Cu on Cu(111) by thermal ALD, Cu(P(CH3)3)(acac)/B2H6, doses: 10 Pa for 2 s then 100 Pa for 10 s, with 5 s purges, acac: acetylacetonate by a mean-field microkinetic model on RPBE//rev-vdW-DF2 (worse than guessing on published processes) (remark: this model missed its lab check; the model has no sink for the precursor's carbon, so any that stays limits growth; no growth of Cu; that may be false, as this functional puts deposition too far uphill) -> net growth per cycle of copper at a deposition temperature of 100 °C 0.00 atoms/nm², net growth per cycle of copper at a deposition temperature of 200 °C 0.00 atoms/nm²